DFT results

Crystal & Case & Method & Average Cd-Se bond distance [Å] & Average Cd-C bond distance [Å] & Closest intermolecular C···H contact [Å] & Shortest H···H contact between neighboring molecules [Å] & Shortest C···C contact between neighboring molecules [Å] \\
\hline
solid Cd2(C12H28NP2Se2)2(Me)2 (C12H28NP2Se2 has SMILES CC(C)P(=[Se])(N=P([Se-])(C(C)C)C(C)C)C(C)C) & molecular crystal, SG P-1, 1 f.u./primitive cell & rev-vdW-DF2 & 2.801 & 2.191 & 2.74 & 2.23 & 3.57 \\